Within r²SCAN+rVV10, initially bare Pd(110), after adsorbing 1.2 Cl per nm² (0.86 nm² cell) (remark: from a provisional projection; its electronic state is in doubt; r2SCAN+rVV10's magnetism here may be an artefact) is found to have a mean ICOHP of the intact back bonds to Pd before the modification (surface Pd bonded to 1 Cl of the added atoms) of -0.99 eV and a mean ICOHP of the intact back bonds to Pd after the modification (surface Pd bonded to 1 Cl of the added atoms) of -0.92 eV.